Simulation summary

formula	space group	method	remark	formation energy per atom [eV/atom]
Y2BiS	Fd-3m, cubic	PET-OMat-S (machine-learned potential)	-	-1.39
MgAg2GeSe4	Aem2, orthorhombic	DFT-r2SCAN	-	-0.46
RhNiP	P4/nmm, tetragonal	DFT-HSE06	doubtful: it includes the strain energy of another functional's geometry	-0.85
Ti3MoCN	Amm2, orthorhombic	DFT-r2SCAN	doubtful: it includes the strain energy of another functional's geometry	-0.98